Calculated properties

[HSE06 on r2SCAN geometries] a-In-Ga-O (cation ratio In:Ga = 2:1), O atom (bonded to 2 In and 1 Ga; 2.65 Å from the defect) at interstitial H (charge -1; as H on metal; nearest metals In at 2.0 Å, In at 2.0 Å, Ga at 3.0 Å, Ga at 3.2 Å and In at 3.5 Å) (remark: such values missed their lab check; a learned potential made the glass; usually not the lowest form at this charge; includes a lasting rearrangement of the glass): C_Q(¹⁷O) = 5.66 MHz
[r2SCAN with semicore states] amorphous mixed oxide of indium, gallium and zinc in the atomic proportions 1:1:4, Zn atom (bonded to 4 O at 1.92 to 2.14 Å), no defects, quench #6 (remark: such values missed their lab check; a learned potential made the glass): QCC C_Q for Zn-67 = 22.1 MHz
[G0W0@ωB97X-D3(BJ)//ωB97X-D3(BJ)] gaseous BMe2(NiPr2), name: (diisopropylamino)dimethylborane (remark: not checked against measurements): binding energy of occupied level 19 counted down from the HOMO, degenerate levels counted once = 21.6 eV, binding energy of occupied level 20 counted down from the HOMO, degenerate levels counted once = 22.4 eV, binding energy of occupied level 21 counted down from the HOMO, degenerate levels counted once = 23.6 eV, binding energy of occupied level 22 counted down from the HOMO, degenerate levels counted once = 24.9 eV, binding energy of occupied level 23 counted down from the HOMO, degenerate levels counted once = 27.9 eV
[LDA on r2SCAN+rVV10 geometries] (0001)-oriented wurtzite-type ZnO between N-terminated WN(0001) electrodes at zero bias, film thickness 8 cation planes, NiAs-structured WN strained in-plane to match the film, atomically sharp interfaces, single-domain state (remark: the same calculation in r2SCAN+rVV10 missed its lab check; an electrode reconstructed; a band edge is near the Fermi level in r2SCAN+rVV10, so carriers may spill into the film; includes any change in the interface's bonding): electron barrier with polarization pointing away from the electrode minus that with it pointing toward the electrode = -0.26 eV